Computed values

| compound | system | method | remark | core-level C 1s binding energy (from the vacuum level of the adsorbate-free surface, calibrated to one measured line) [eV] |
|---|---|---|---|---|
| (101)-oriented α-cristobalite SiO2 with a single-silanol surface concentration of 4.9 × 10¹⁴ cm⁻² | C atom (in a molecule with no bond to the surface; bonded to H, 2 C and Ru; one of 10 alike) of intact adsorbed RuCp2, adsorbate coverage of 0.61 per nm² | r2SCAN ΔSCF on r2SCAN+rVV10 geometries | its lab check passed, but had no case like this | 290.22 |